DFT results

We ran hybrid DFT (HSE06) on BiYO<sub>3</sub> (R3c) (temperature: 300) and found that its phonon thermal conductivity in the direction of highest conductivity at 300 K from HSE06 Boltzmann transport calculations is 4.49 W/(m·K), its direction-averaged LTC in the isotopically pure limit at 300 K (phonon BTE at the HSE06 level) is 4.32 W/(m·K), its fractional four-phonon scattering rate Γ<sub>4</sub>/Γ<sub>tot</sub> of heat-carrying phonons at 300 K from the HSE06 Boltzmann transport equation (BTE) is 10.0 %, its mean free path above which phonons carry half of the heat at 300 K (Boltzmann transport, HSE06) is 49.1 nm, its lattice contribution to the a-axis thermal conductivity at 300 K (HSE06 + BTE) is 4.49 W/(m·K) and its HSE06-BTE κ<sub>l</sub> ∥ b at 300 K is 4.49 W/(m·K).

We ran hybrid DFT (HSE06) on Sr2CaWO6 (P21/c) (temperature: 300) and found that its phonon thermal conductivity in the direction of highest conductivity at 300 K from HSE06 Boltzmann transport calculations is 2.81 W/(m·K), its direction-averaged LTC in the isotopically pure limit at 300 K (phonon BTE at the HSE06 level) is 2.60 W/(m·K), its fractional four-phonon scattering rate Γ<sub>4</sub>/Γ<sub>tot</sub> of heat-carrying phonons at 300 K from the HSE06 Boltzmann transport equation (BTE) is 11.2 %, its mean free path above which phonons carry half of the heat at 300 K (Boltzmann transport, HSE06) is 26.1 nm, its lattice contribution to the a-axis thermal conductivity at 300 K (HSE06 + BTE) is 2.59 W/(m·K) and its HSE06-BTE κ<sub>l</sub> ∥ b at 300 K is 2.42 W/(m·K).